Calculated properties

At the r²SCAN level, Sc3Ag4Si4 [Immm] shows a nearest neighbours (Si–Si) of 2.28 Å, a nearest neighbours (Ag–Si) of 2.39 Å and a nearest neighbours (Sc–Si) of 2.94 Å.